Simulation summary

crystal, case, theory, remark, "reaction energy relative to isolated adsorbed species, without coadsorbate interactions [eV]"
the reaction H2O2* + Cl* → OOH* + HCl* on Rh(111) precovered with 6.0 Cl per nm², 1.01 nm² cell, r²SCAN+rVV10//rev-vdW-DF2, not checked against measurements; an adsorbed state may be short-lived; the slab's lower magnetic state isn't used, 1.09